formula, system, functional, remark, "E_B(Ru 3d5/2) (E_F = 0, calibrated to one experimental line) [eV]", ruthenium 3d5/2 core-electron binding energy shift (ΔCEBE) from the same level in the substrate [eV]
"Ru(0001), with a quarter layer of O in hcp hollows (2×2)", "surface Ru atom (bonded to O and 9 Ru, and to Zn of the adsorbate; 1.1 Å below the adsorbate-free surface's top heavy atom; one of 2 alike) beside reacted ZnEt2 (split into C2H5Zn (on Ru) and C2H5 (on Ru)), coverage 0.57 per nm²", RPBE ΔSCF on r2SCAN+rVV10 geometries, "its lab check passed, but had no case like this; other products may be lower", 280.00, 0.00